formula; symmetry; case; method; remark; result
Si(100)-(2×1) surface made up of H–Si–Si–NH2 dimers with all NH2 groups on one side of the row; -; band of the symmetric N-H stretch of NH2 bonded to Si (4 modes per cell) at the reacting site before the step N-H* + MoO2Cl2 → N-MoO2Cl* + HCl, 1.2 nm² supercell; rev-vdW-DF2; -; intensity-weighted ⟨ν̃_harm⟩ 3367 cm^-1
hydroxylated α-Al2O3(0001) with a bridging OH density of 15.3 nm⁻²; -; "band of the bend of OH bonded to two Al (the 4th highest in wavenumber of 4 such; one mode per cell) at the reacting site before the step O-H* + SiMe3Cl → O-SiMe3* + HCl, 1.4 nm² supercell"; rev-vdW-DF2; "such values missed their lab check in r2SCAN+rVV10; less sure, as it couples to atoms that were held"; harmonic frequency 749 cm^-1
NH2-functionalized (101) face of α-cristobalite SiO2 (4.9 groups/nm²); -; band of the scissor of NH2 bonded to Si (one mode per cell) at the reacting site before the step N-H* + SiMe3(NMe2) → N-SiMe3* + HNMe2, 1.6 nm² supercell; DFT-PBEsol; "such values missed their lab check in r2SCAN+rVV10; one of several forms of this termination"; harmonic frequency 1502 cm^-1
β-Si3N4; P63/m; Al on Si's site next to C on Si's site, charge 0, C1 symmetry, local vibrational mode: the 2nd highest of 3; RPBE at r²SCAN's lattice; -; harmonic vibrational frequency 1226 cm^-1